Calculated properties

In4GaAs3N8 in #156 was studied in r2SCAN, where its mean atomic volume equals 14.6 Å³ per atom. rutile (titanium dioxide) (biaxial ε∥ = -3%, (001) plane) was studied in PBE, where its hole effective mass mh* harmonically averaged over directions equals 1.821 m₀, its strain energy Es equals 21.25 meV atom⁻¹ and its avg. in-plane stress (+ = tension) equals -11.02 GPa. In the lab, unstrained TiO2 (anatase, I41/amd) shows a hole mass of 0.8 m_e (298 K).